Calculated properties

We ran PW91 on Sn₂GeSiO₈ (R3m) and found that its calculated Eg^dir is 2.046 eV.